DFT results

formula	system	method	remark	surface formation energy [J m-2]
L12 AgCu3	(1 1 1) surface plane, film thickness 4.3 Å	r2SCAN+rVV10	doubtful: it includes the strain energy of another functional's geometry	1.51